Calculations on ScAuZn2 (Fm-3m) with r²SCAN yield a nearest-neighbour Au–Zn distance of 2.75 Å and a nearest-neighbour Sc–Zn distance of 2.75 Å. With r²SCAN, we obtain for CuCoSe4 (P2/m) a nearest-neighbour Cu–Se distance of 2.36 Å and a nearest-neighbour Co–Se distance of 2.37 Å. Calculations on C7H5N3O2 (P-1) with r²SCAN+rVV10 yield a nearest-neighbour H–O distance of 1.02 Å, a nearest-neighbour C–H distance of 1.08 Å, a N–N nearest-neighbor distance of 1.13 Å, a nearest-neighbour C–O distance of 1.24 Å and a C–C nearest-neighbor distance of 1.39 Å. With r²SCAN, we obtain for LiGd3SiS7 (P63) a nearest-neighbour Si–S distance of 2.10 Å, a nearest-neighbour Li–S distance of 2.55 Å and a nearest-neighbour Gd–S distance of 2.77 Å. With r²SCAN, we obtain for Co3Cu2Ga8 (Cmmm) a nearest-neighbour Co–Ga distance of 2.41 Å and a nearest-neighbour Cu–Ga distance of 2.43 Å. With r²SCAN, we obtain for Ca2ZnO3 (Immm) a nearest-neighbour Zn–O distance of 2.20 Å and a nearest-neighbour Ca–O distance of 2.28 Å. Calculations on WMnIr6 (P4/mmm) with r²SCAN yield an Ir–Ir nearest-neighbor distance of 2.70 Å, a nearest-neighbour W–Ir distance of 2.71 Å and a nearest-neighbour Mn–Ir distance of 2.72 Å. With r²SCAN, we obtain for Gd2CuGa3 (P3m1) a nearest-neighbour Cu–Ga distance of 2.54 Å, a Ga–Ga nearest-neighbor distance of 2.60 Å, a nearest-neighbour Gd–Cu distance of 2.93 Å and a nearest-neighbour Gd–Ga distance of 2.98 Å. With r²SCAN, we obtain for RhPt3 (Pmmm) a Pt–Pt nearest-neighbor distance of 2.72 Å and a nearest-neighbour Rh–Pt distance of 2.76 Å. With r²SCAN+rVV10, we obtain for K2ZnSnBr6 (R3) a nearest-neighbour Zn–Br distance of 2.34 Å, a nearest-neighbour Sn–Br distance of 2.72 Å and a nearest-neighbour K–Br distance of 3.23 Å. Calculations on Ni2Si (Cmcm) with r²SCAN yield a nearest-neighbour Ni–Si distance of 2.28 Å and a Ni–Ni nearest-neighbor distance of 2.40 Å. With r²SCAN+rVV10, we obtain for CsTmSiS4 (P212121) a nearest-neighbour Si–S distance of 2.10 Å, a nearest-neighbour Tm–S distance of 2.72 Å and a nearest-neighbour Cs–S distance of 3.40 Å. Calculations on Cs2CaYbP2 (P-4m2) with r²SCAN+rVV10 yield a nearest-neighbour Ca–P distance of 2.86 Å, a nearest-neighbour Yb–P distance of 2.86 Å and a nearest-neighbour Cs–P distance of 3.62 Å. With r²SCAN, we obtain for Ni3Au2Ga8 (Cmmm) a nearest-neighbour Ni–Ga distance of 2.46 Å and a nearest-neighbour Au–Ga distance of 2.58 Å. With r²SCAN, we obtain for Ta2V3B6 (Cmmm) a B–B nearest-neighbor distance of 1.71 Å, a nearest-neighbour V–B distance of 2.29 Å and a nearest-neighbour Ta–B distance of 2.33 Å. With r²SCAN, we obtain for PtAuSn6 (C2/m) a nearest-neighbour Pt–Sn distance of 2.66 Å and a nearest-neighbour Au–Sn distance of 2.75 Å. Calculations on TlAgMoO5 (C2/c) with r²SCAN yield a nearest-neighbour Mo–O distance of 1.75 Å, a nearest-neighbour Tl–O distance of 2.04 Å and a nearest-neighbour Ag–O distance of 2.21 Å. With r²SCAN+U+rVV10, we obtain for NaPbMnCl6 (C2) a nearest-neighbour Mn–Cl distance of 2.31 Å, a nearest-neighbour Na–Cl distance of 2.67 Å and a nearest-neighbour Pb–Cl distance of 2.71 Å. With r²SCAN, we obtain for MgIr2Ga (P4/mmm) a nearest-neighbour Ir–Ga distance of 2.63 Å and a nearest-neighbour Mg–Ir distance of 2.63 Å. With r²SCAN, we obtain for α-OsP4 (P21/c) a P–P nearest-neighbor distance of 2.18 Å and a nearest-neighbour Os–P distance of 2.38 Å. Calculations on Na2LiGdBr6 (R3) with r²SCAN+rVV10 yield a nearest-neighbour Li–Br distance of 2.69 Å, a nearest-neighbour Gd–Br distance of 2.80 Å and a nearest-neighbour Na–Br distance of 2.87 Å. Calculations on ScCrPd4Ga2 (P4/mmm) with r²SCAN yield a nearest-neighbour Cr–Pd distance of 2.73 Å, a nearest-neighbour Pd–Ga distance of 2.73 Å and a nearest-neighbour Sc–Pd distance of 2.75 Å. With r²SCAN, we obtain for TiPd14Sn (P4/mmm) a nearest-neighbour Ti–Pd distance of 2.73 Å, a Pd–Pd nearest-neighbor distance of 2.75 Å and a nearest-neighbour Pd–Sn distance of 2.77 Å. Calculations on La2InAlO6 (P21/c) with r²SCAN yield a nearest-neighbour Al–O distance of 1.92 Å, a nearest-neighbour In–O distance of 2.15 Å and a nearest-neighbour La–O distance of 2.40 Å. With r²SCAN, we obtain for Hf4PdGa (P4/mcc) a Ga–Ga nearest-neighbor distance of 2.66 Å, a Pd–Pd nearest-neighbor distance of 2.66 Å and a nearest-neighbour Hf–Pd distance of 2.84 Å. With r²SCAN, we obtain for BaAg4Al4 (P42/nmc) a nearest-neighbour Ag–Al distance of 2.63 Å and a nearest-neighbour Ba–Ag distance of 3.35 Å. With r²SCAN+U, we obtain for LiCr2SbO6 (R3) a nearest-neighbour Sb–O distance of 1.96 Å, a nearest-neighbour Cr–O distance of 1.97 Å and a nearest-neighbour Li–O distance of 2.01 Å. Calculations on AuSc4SeS2 (P2/m) with r²SCAN yield a nearest-neighbour Sc–S distance of 2.61 Å, a nearest-neighbour Au–Sc distance of 2.74 Å and a nearest-neighbour Sc–Se distance of 2.75 Å. With r²SCAN, we obtain for La6Ga2Ge (Immm) a Ga–Ga nearest-neighbor distance of 2.56 Å, a nearest-neighbour La–Ga distance of 3.10 Å and a nearest-neighbour La–Ge distance of 3.20 Å. Calculations on Mg3MnRh4 (Pmmm) with r²SCAN yield a nearest-neighbour Mn–Rh distance of 2.60 Å and a nearest-neighbour Mg–Rh distance of 2.66 Å. With r²SCAN, we obtain for IrAuZn2 (I4/mmm) a nearest-neighbour Au–Zn distance of 2.68 Å and a nearest-neighbour Ir–Zn distance of 2.68 Å. With r²SCAN+rVV10, we obtain for La3Te (Pnma) a nearest-neighbour La–Te distance of 3.27 Å.